Formula, Space group, Theory, Remark, ω_max(Γ) [1/cm], lab value
CdZn3Se3Te, #160, PET-MAD-S 1.6 (machine-learned potential), without LO-TO splitting, 232, -
gamma-H4NBr, #129, PBEsol+D3, without LO-TO splitting, 3091, "H4NBr (phase II, disordered cubic (CsCl type), P-43m): highest zone-centre phonon = 3135 cm⁻¹ (single crystal, 300 K, F2 N-H stretch (nu3), highest Raman-active fundamental, Raman scattering)"